Calculated properties

Mg4Cu3AgSb4 (space group P-43m) by DFT-HSE06 (remark: doubtful: it includes the strain energy of another functional's geometry) => E_mix (ref. MgAgSb and MgCuSb, both F-43m) 3.385 meV per atom